First-principles data

When α-Al2Ca3N4 is calculated with r2SCAN, the elastic stiffness constant C11 is 191 GPa, the elastic stiffness constant C12 is 65.0 GPa, the elastic stiffness constant C13 is 80.8 GPa, the elastic stiffness constant C22 is 184 GPa, the elastic stiffness constant C23 is 58.2 GPa and the elastic stiffness constant C33 is 243 GPa.

We ran r2SCAN+rVV10 on tetragonal C12H12Ag2CoN8 in P-421c and found that its elastic stiffness constant C11 is 45.9 GPa, its elastic stiffness constant C12 is 10.2 GPa, its elastic stiffness constant C13 is 16.5 GPa, its elastic stiffness constant C33 is 27.8 GPa, its elastic stiffness constant C44 is 11.0 GPa and its elastic stiffness constant C66 is 8.1 GPa.

When monoclinic VYCa2O6 in P21/c is calculated with r2SCAN, the elastic stiffness constant C46 is 11.8 GPa.

We ran r2SCAN+rVV10 on orthorhombic Y3SbS in Cmcm and found that its elastic stiffness constant C11 is 137 GPa, its elastic stiffness constant C12 is 55.7 GPa, its elastic stiffness constant C13 is 51.4 GPa, its elastic stiffness constant C22 is 94.2 GPa, its elastic stiffness constant C23 is 56.5 GPa and its elastic stiffness constant C33 is 147 GPa.

We ran r2SCAN on Sr9In4 in I4/m and found that its elastic stiffness constant C11 is 30.1 GPa, its elastic stiffness constant C12 is 17.4 GPa, its elastic stiffness constant C13 is 15.9 GPa, its elastic stiffness constant C33 is 39.0 GPa, its elastic stiffness constant C44 is 15.8 GPa and its elastic stiffness constant C66 is 2.2 GPa.

When Sc4AuZn3 in P4/mmm is calculated with r2SCAN, the elastic stiffness constant C11 is 176 GPa, the elastic stiffness constant C12 is 28.1 GPa, the elastic stiffness constant C13 is 69.0 GPa, the elastic stiffness constant C33 is 129 GPa, the elastic stiffness constant C44 is 71.5 GPa and the elastic stiffness constant C66 is 31.2 GPa.

When orthorhombic NpY2N4 in Pbam is calculated with r2SCAN, the elastic stiffness constant C11 is 341 GPa, the elastic stiffness constant C12 is 112 GPa, the elastic stiffness constant C13 is 84.0 GPa, the elastic stiffness constant C22 is 236 GPa, the elastic stiffness constant C23 is 136 GPa and the elastic stiffness constant C33 is 333 GPa.

When Th(C2O4)2·2H2O in C2/c is calculated with r2SCAN+rVV10, the elastic stiffness constant C46 is 4.0 GPa.

When monoclinic Al9Fe3Y in C2/m is calculated with r2SCAN, the elastic stiffness constant C44 is 99.1 GPa, the elastic stiffness constant C55 is 73.8 GPa, the elastic stiffness constant C66 is 77.7 GPa, the elastic stiffness constant C15 is 2.3 GPa, the elastic stiffness constant C25 is -10.4 GPa and the elastic stiffness constant C35 is 2.4 GPa.

When Sr4PtAsO in I4mm is calculated with r2SCAN+rVV10, the elastic stiffness constant C11 is 102 GPa, the elastic stiffness constant C12 is 22.2 GPa, the elastic stiffness constant C13 is 34.3 GPa, the elastic stiffness constant C33 is 90.6 GPa, the elastic stiffness constant C44 is 23.4 GPa and the elastic stiffness constant C66 is 27.5 GPa.

When triclinic AgY3O6 in P-1 is calculated with r2SCAN, the elastic stiffness constant C45 is 4.7 GPa, the elastic stiffness constant C46 is -6.3 GPa and the elastic stiffness constant C56 is -9.5 GPa.

When monoclinic MoVGe4 in C2/m is calculated with r2SCAN, the elastic stiffness constant C44 is 161 GPa, the elastic stiffness constant C55 is 136 GPa, the elastic stiffness constant C66 is 155 GPa, the elastic stiffness constant C15 is -16.2 GPa, the elastic stiffness constant C25 is -11.2 GPa and the elastic stiffness constant C35 is 37.6 GPa.